DFT results

formula  system  theory  remark  change in the ferromagnetic slab's spin moment on coating [μB per molecule]
bare Co(0001)  ordered monolayer of the sulfonic acid C8H18O3S (R-SO3H → RSO3* + ½ H2, R = octyl), 4.76 molecules per nm², 1 per cell  BEEF-vdW on rev-vdW-DF2 geometries  not checked against measurements; uncertain by about 0.2 μB  0.1